Within HSE, BaMgIn3Ga (P3m1) is found to have a density of states within about 0.4 eV of the Fermi energy of 0.428 states/eV per atom.